compound; symmetry; system; functional; result
Na2LiF3; P-3m1; (10-10) surface, 5.5 Å film; HSE06@PBE; electron affinity 1.51 eV
orthorhombic Au2RbCsSe2; Amm2, orthorhombic; -; GGA-PBE; volume 37.7 Å³/atom